Simulation summary

Formula; Space group; System; Theory; Remark; Result
Zn2AuAg3Pd4; Amm2; -; PET-OMAD-S (machine-learned potential); -; formation energy -0.30 eV/atom
In2Pd5Ge(100) slab; Pbam; 8.4 Å thick film; DFT-r2SCAN; -; surface energy 1.04 J/m2
Ti4Ru2NiAl9; P4mm; Mn substituting for Ti (site 4 of 4), 1 in 8; DFT-r2SCAN; doubtful: the cells may be in different spin or electronic states, so their differences needn't come from the stated change; "density of states within about 0.4 eV of the Fermi level 0.584 states/eV per atom; spin polarisation near the Fermi level 2.52 %; net spin moment of the cell 6.129 μB"
RhIrBaB2; I-4m2; substitutional P impurity at the B site (P_B), site fraction 1/10; DFT-PBEsol; -; density of states within about 0.4 eV of the Fermi level 0.296 states/eV per atom